spinel Ho2CdS4; r2SCAN meta-GGA; modulus of elasticity in shear 25 GPa; Young's modulus 67 GPa
Ge5Te4Se in I4/mmm; r2SCAN+rVV10; modulus of elasticity in shear 45 GPa; Young's modulus 105 GPa
orthorhombic CrSI in Pmmn; r2SCAN meta-GGA; modulus of elasticity in shear 16 GPa; Young's modulus 39 GPa
NbAl3 in Pm-3m; r2SCAN meta-GGA; modulus of elasticity in shear 77 GPa; Young's modulus 195 GPa
triclinic Zr48Si15Bi in P1; r2SCAN meta-GGA; modulus of elasticity in shear 58 GPa; Young's modulus 150 GPa
pyrite-type magnesium ditelluride; r2SCAN+rVV10; modulus of elasticity in shear 26 GPa; Young's modulus 66 GPa
hexagonal ScOsGe in P-62m; r2SCAN meta-GGA; modulus of elasticity in shear 100 GPa; Young's modulus 253 GPa
AgMg2InS4 in Pmn21; r2SCAN meta-GGA; modulus of elasticity in shear 18 GPa; Young's modulus 48 GPa
ScHf3N4 in Pm-3m; r2SCAN+rVV10; modulus of elasticity in shear 189 GPa; Young's modulus 460 GPa
triclinic CrTi7F24 in P-1; r2SCAN+U; modulus of elasticity in shear 25 GPa; Young's modulus 54 GPa
trigonal Sr3Al3Ge2SbO14 in P321; r2SCAN meta-GGA; modulus of elasticity in shear 52 GPa; Young's modulus 134 GPa
hexagonal BaCuGa in P-6m2; r2SCAN meta-GGA; modulus of elasticity in shear 10 GPa; Young's modulus 28 GPa